First-principles data

r²SCAN ΔSCF on r²SCAN+rVV10 geometries gives a Hf atom (in a molecule with no bond to the surface; bonded to 3 N and 5 C) of intact adsorbed HfCp(NMe2)3 on clean (100) surface of MgO (areal coverage of 0.71 per square nanometer) (remark: not checked against measurements; less sure for a transition metal in a compound) a Hf 4f7/2 XPS chemical shift relative to hafnium bonded to 3 N and 5 C in gaseous cyclopentadienyl tris(dimethylamino)hafnium of 0.44 eV, an initial-state part of the Hf 4f7/2 shift (relative to Hf bonded to 3 N and 5 C in gaseous HfCp(NMe2)3) of 1.24 eV and a final-state (screening) part of the Hf 4f7/2 shift (relative to Hf bonded to 3 N and 5 C in gaseous HfCp(NMe2)3) of -0.80 eV. HSE06 ΔSCF on r²SCAN+rVV10 geometries predicts that a surface Hf atom (bonded to 6 O, and to O of the adsorbate; 2.0 Å below the adsorbate-free surface's top heavy atom) beside reacted acetylacetone (enol) (split into C5H7O2 (on Hf) and H (on O)) on bare amorphous HfO2 (coverage 0.84 per nm²) (remark: its lab check passed, but had no case like this; one small patch, and a learned potential made the glass; other products may be lower; less sure for a transition metal in a compound) has a hafnium 4f7/2 core-electron binding energy shift (ΔCEBE) from the same level in the substrate of 0.16 eV. PBEsol ΔSCF on r²SCAN+rVV10 geometries predicts that a Hf atom (in a molecule with no bond to the surface; bonded to 2 Cl and 10 C) of intact adsorbed HfCp2Cl2 on α-cristobalite SiO2(101) with 4.9 single silanols per nm² (coverage 0.61 per nm²) (remark: not checked against measurements; less sure for a transition metal in a compound) has a core-level Hf 4f7/2 binding-energy shift (relative to Hf bonded to 2 Cl and 10 C in gaseous HfCp2Cl2) of 0.05 eV. PBEsol ΔSCF on r²SCAN+rVV10 geometries predicts that a Hf atom (bonded to 3 N and C, and to 2 O of the surface) of intact adsorbed HfCp(NMe2)3 on hydroxylated wurtzite ZnO(0001) with a bridging OH density of 5.6 × 10¹⁴ cm⁻² (areal coverage of 0.92 per square nanometer) (remark: not checked against measurements; the slab has an unscreened polarization field; partly dissociated, with a bond stretched by over 18%; a bond of the surface opens; less sure for a transition metal in a compound) has a Hf 4f7/2 XPS chemical shift relative to hafnium bonded to 3 N and 5 C in gaseous cyclopentadienyl tris(dimethylamino)hafnium of -2.15 eV. PBEsol ΔSCF on r²SCAN+rVV10 geometries gives a Hf atom (bonded to 4 Cl, and to 3 Pd of the surface) of intact adsorbed HfCl4 on pristine Pd(111) (areal coverage of 0.95 per square nanometer) (remark: not checked against measurements; less sure for a transition metal in a compound) a work-function-corrected Hf 4f7/2 binding energy shift vs. Hf with 4 bonded Cl neighbours in HfCl₄ vapour (Φ of the adsorbate-free surface added) of -3.02 eV. RPBE ΔSCF on r²SCAN+rVV10 geometries predicts that a Hf atom (in a molecule with no bond to the surface; bonded to 3 N and 5 C) of intact adsorbed HfCp(NMe2)3 on 1 ML H(fcc)/Ru(0001) (areal coverage of 0.99 per square nanometer) (remark: not checked against measurements; at best metastable, as a reacted form is lower; a charge-transfer final state, so the main line may lie higher; less sure for a transition metal in a compound) has a core-level Hf 4f7/2 binding-energy shift (relative to Hf bonded to 3 N and 5 C in gaseous HfCp(NMe2)3, after adding the adsorbate-free surface's work function) of -0.33 eV. PBEsol ΔSCF on r²SCAN+rVV10 geometries predicts that a Hf atom (bonded to 4 N, and to As of the surface) of intact adsorbed Hf(NMe2)4 on clean (110) surface of GaAs (areal coverage of 0.74 per square nanometer) (remark: not checked against measurements; less sure for a transition metal in a compound) has a Hf 4f7/2 binding energy shift relative to Hf bonded to 4 N in gas-phase Hf(NMe2)4 of 0.67 eV. PBEsol ΔSCF on r²SCAN+rVV10 geometries predicts that a Hf atom (bonded to 3 N, H and C, and to Ta of the surface) of intact adsorbed HfCp(NMe2)3 on pristine Ta(110) (areal coverage of 0.81 per square nanometer) (remark: not checked against measurements; partly dissociated, with a bond stretched by over 18%; less sure for a transition metal in a compound) has a core-level Hf 4f7/2 binding-energy shift (relative to Hf bonded to 3 N and 5 C in gaseous HfCp(NMe2)3, after adding the adsorbate-free surface's work function) of -0.29 eV.